{"formula": "TiNbMoCu", "sg": "F-43m", "case": "+0.5% biaxial strain in the (001) plane", "xc": "HSEsol", "theoretical bandgap energy [eV]": 0.00}
{"formula": "wolfram", "sg": "Ibam", "lab value": "W (phase not stated): band gap 0 eV (a metal, no gap)", "xc": "HSE06", "theoretical bandgap energy [eV]": 0.00}
{"formula": "Bi1 In2 La1 S1 Te3", "sg": "Pm", "xc": "HSE06", "theoretical bandgap energy [eV]": 0.65}
{"formula": "GaAl4As2Bi3", "sg": "I-4m2", "xc": "TPSS", "theoretical bandgap energy [eV]": 0.00}
{"formula": "Mg1 S4 Se1 Zn4", "sg": "R3m", "case": "in the CdZn4S4Se lattice", "xc": "HISS", "theoretical bandgap energy [eV]": 3.30}
{"formula": "Ni1 Pd1 Sn4", "sg": "P4/mmm", "case": "pressure: 6 GPa", "xc": "r2SCAN", "theoretical bandgap energy [eV]": 0.00}
{"formula": "Nb6CN5", "sg": "R32", "xc": "HSE06", "theoretical bandgap energy [eV]": 0.00}
{"formula": "Cu2ZnBr4", "sg": "I-42m", "xc": "SCAN+rVV10", "theoretical bandgap energy [eV]": 1.54}